DFT results

Formula	System	Method	Remark	Result
Si₃H₈* + Cl* reaction yielding SiH₃SiH₂SiH₂* + HCl* on the Si-terminated (021) face of TiSi₂ in the C49 structure (axis convention a < c < b)	-	RPBE//rev-vdW-DF2	an adsorbate has partly split	transition-state energy relative to the separately adsorbed reactants 1.64 eV
the transition state of the gas-phase silylation Si(CH3)3(N(CH3)2) + SiH4 → CH3N(CH3)Si(CH3)2SiH3 + CH4	singlet path	ωB97X-D3(BJ)	-	H···C separation in the nascent bond 1.30 Å; MBO(H···C) for the bond being formed 0.47